When BiIn2Ca (space group C2/m, monoclinic) is calculated with HSE, the N(E) within ~0.4 eV of EF is 0.376 states/eV per atom.
When B11 TiAg (space group P4/nmm) is calculated with optB88-vdW (remark: doubtful: the average over energy may be far from the value at the Fermi level itself, and can even change the other way), the N(E) within ~0.2 eV of EF is 0.542 states/eV per atom.